{"compound": "F occupying the oxygen site in underdense a-InGaZnO4 (ρ = 5.24 g cm⁻³)", "system": "at an O site originally bonded to Ga at 1.81 Å, Ga at 1.85 Å, Zn at 2.01 Å, Fermi level at the conduction band minimum, against ½F2 and ½O2", "method": "r²SCAN", "remark": "a learned potential made the glass; not checked against measurements; one site in one model; may include the glass's own relaxation; the ion has left its site, so it's more like an interstitial near a neutral vacancy", "formation energy in charge state -1 [eV]": 1.14}
{"compound": "amorphous In-Ga-Zn oxide (In:Ga:Zn = 1:1:2)", "system": "O atom (bonded to 1 In, 1 Ga and 1 Zn; to 1 In, 1 Ga and 2 Zn without the defect; 3.25 Å from the defect) at interstitial H (charge -1; as a hydroxyl; nearest metals Ga at 2.4 Å, In at 2.6 Å, Zn at 2.9 Å, Ga at 3.1 Å and Ga at 3.3 Å)", "method": "LAK on r2SCAN geometries", "remark": "such values missed their lab check; a learned potential made the glass; metals trap two of the electrons, and in HSE06 such forms are almost never as stable as charge +1; includes a lasting rearrangement of the glass; the sign means little, as η is near 1", "¹⁷O NMR quadrupolar coupling parameter C_Q [MHz]": 4.05}